Calculations on YTlBr4 [Cmmm] (uniaxial strain ∥ [001]: +2.25%, transverse dimensions constant) with DFT-PBEsol yield a mean nearest-neighbour distance of 2.845 Å, a minimum first-shell distance around Br of 2.724 Å and a longest Br bond length in the first coordination shell of 2.842 Å.
With DFT-r2SCAN, we obtain for IrMoO5 [Pmma] (+1.2% [001]/[010] shear strain) (remark: doubtful: the cell may not be fully relaxed) a mean nearest-neighbour distance of 1.900 Å and a minimum first-shell distance around O of 1.869 Å.
With DFT-PBE, we obtain for Ge3TiO8 [Cmmm] (lattice parameters set to Hf3TiO8 values) a mean nearest-neighbour distance of 2.174 Å and an average distance from the Ge site to its 8 nearest neighbors of 2.180 Å.
With DFT-PBEsol, we obtain for Fe7W [Im-3m] (+0.75% [110]/[001] shear strain) a mean nearest-neighbour distance of 2.461 Å, a minimum first-shell distance around W of 2.461 Å and a longest W bond length in the first coordination shell of 2.479 Å.
Calculations on GeTiO4 [Pmn21] (lattice parameters set to GeSiO4 values) with DFT-PBEsol yield a mean nearest-neighbour distance of 1.836 Å and an average distance from the Ti site to its 6 nearest neighbors of 1.878 Å.
Calculations on WMoSTe3 [P3m1] (+2% (0001) biaxial strain, out-of-plane dimension fixed) with rev-vdW-DF2 yield a mean nearest-neighbour distance of 2.651 Å, a minimum first-shell distance around Mo of 2.480 Å and a longest Mo bond length in the first coordination shell of 2.747 Å.
With DFT-PBEsol, we obtain for BaFe2PSb [I4mm] (lattice parameters set to BaFe2PAs values) a mean nearest-neighbour distance of 2.420 Å and an average distance from the Sb site to its 4 nearest neighbors of 2.434 Å.
With DFT-PBEsol, we obtain for Sr3ZrTi2O9 [P-3m1] (+2.25% shear strain between [11-20] and [0001]) a mean nearest-neighbour distance of 2.109 Å, a minimum first-shell distance around Zr of 2.038 Å and a longest Zr bond length in the first coordination shell of 2.068 Å.
With DFT-PBE, we obtain for Hf3CoPd2Ge3 [Amm2] (+0.75% [010]/[100] shear strain) a mean nearest-neighbour distance of 2.564 Å, a minimum first-shell distance around Co of 2.434 Å and a longest Co bond length in the first coordination shell of 2.437 Å.
With DFT-PBE, we obtain for HfO2 [P42/mnm] (lattice parameters set to RuO2 values) a mean nearest-neighbour distance of 1.953 Å and an average distance from the Hf site to its 6 nearest neighbors of 1.982 Å.
Calculations on PbAl2O4 [Cc] (lattice parameters set to PbGa2O4 values) with DFT-PBE yield a mean nearest-neighbour distance of 1.859 Å and an average distance from the Al site to its 4 nearest neighbors of 1.791 Å.
With DFT-r2SCAN, we obtain for InPb4Te5 [I4/mmm] (uniaxial strain ∥ [100]: -3%, transverse dimensions constant) a mean nearest-neighbour distance of 3.190 Å, a minimum first-shell distance around Pb of 3.190 Å and a longest Pb bond length in the first coordination shell of 3.283 Å.